r²SCAN+rVV10 gives tetragonal Rb₄Hg₃Cl₁₀ [I4/mmm] an E_form of -1.5 eV per atom.
r²SCAN+rVV10 gives rhombohedral K₂NaAsI₆ [R3] an E_form of -1.0 eV per atom.
r²SCAN gives tetragonal CaPd₄As₂ [P4₂/mnm] an E_form of -0.7 eV per atom.
r²SCAN+rVV10 predicts that BiIn4SnS8 [R3m] has an E_form of -0.6 eV per atom.
r²SCAN gives tetragonal HfPd₂Zn [P4/mmm] an E_form of -0.6 eV per atom.
r²SCAN predicts that monoclinic Ca₃Pd₂Au₄ [C2/m] has an E_form of -0.7 eV per atom.
r²SCAN predicts that tetragonal PdSn₅ [I4/mcm] has an E_form of 0.0 eV per atom.
r²SCAN+rVV10 gives orthorhombic Sr₃InP₃ [Cmce] an E_form of -1.1 eV per atom.
r²SCAN+rVV10 predicts that rhombohedral Tl₄TmY₃S₈ [R-3m] has an E_form of -1.7 eV per atom.
r²SCAN predicts that tetragonal YTiAs [I4/mmm] has an E_form of -1.1 eV per atom.
r²SCAN predicts that trigonal KBaInF₆ [P-31c] has an E_form of -3.3 eV per atom.
r²SCAN predicts that orthorhombic Er₂NiSn₆ [Cmmm] has an E_form of -0.5 eV per atom.
r²SCAN gives trigonal Sc₃Mg₂Pd₄ [P-3m1] an E_form of -0.7 eV per atom.
r²SCAN+U predicts that orthorhombic BiCuNiO₄ [Imma] has an E_form of -1.0 eV per atom.
r²SCAN predicts that Lu2Sc2Si2C [I4/mmm] has an E_form of -0.8 eV per atom.
r²SCAN gives orthorhombic K₂RuONCl₅ [Pnma] an E_form of -1.3 eV per atom.
r²SCAN+U+rVV10 predicts that monoclinic KPb₂CrBr₈ [P2/m] has an E_form of -1.1 eV per atom.
r²SCAN gives orthorhombic Y₃Pt [Pnma] an E_form of -0.8 eV per atom.
r²SCAN+rVV10 predicts that LiYI3 [P21/m] has an E_form of -1.4 eV per atom.
r²SCAN+rVV10 predicts that monoclinic RbSc₂Cl₆ [C2/m] has an E_form of -2.4 eV per atom.
r²SCAN gives monoclinic Sc₂Ir₂Ga₃ [C2/m] an E_form of -0.8 eV per atom.
r²SCAN predicts that V11CrB8 [P2/m] has an E_form of -0.8 eV per atom.
r²SCAN gives triclinic NaMg₂V₃O₁₀ [P-1] an E_form of -2.7 eV per atom.
r²SCAN+rVV10 gives rhombohedral KInH [R-3m] an E_form of -0.3 eV per atom.